WVLi2O6 [P1, #1] by DFT-r2SCAN => volume per atom 10 Å^3/atom
AlRh2Si [Fm-3m, #225] by DFT-r2SCAN => total magnetic moment per atom 0.2 μ_B/atom
AgRb2As [Cmcm, #63] by r2SCAN+rVV10 => volume per atom 32 Å^3/atom
VNaN2 [I-42d, #122] by DFT-HSE06 => computed energy gap 2.4 eV
Sn2AgNiLa2 [P3m1, #156] by DFT-r2SCAN => volume per atom 25 Å^3/atom
Ni2ZrLi [Fm-3m, #225] by DFT-r2SCAN => ΔH_f -0.2 eV/atom
ordered Na0.5Li0.5H [R-3m, #166] by DFT-HSE06 => computed energy gap 5.1 eV
WAlAgO5 [Cc, #9] by DFT-r2SCAN => ΔH_f -2.2 eV/atom
Zn2Ba [Imma, #74] by DFT-r2SCAN => volume per atom 26 Å^3/atom
Sn2Li2Te3 [R-3m, #166] by r2SCAN+rVV10 => ΔH_f -0.6 eV/atom
InHgMg2 [P4/mmm, #123] by DFT-r2SCAN => r2SCAN resistivity of a square wire of width 8 nm at 300 K 14.1 μΩ·cm
PdSi3P4 [I-42m] by r2SCAN+rVV10 => total magnetic moment per atom 0.0 μ_B/atom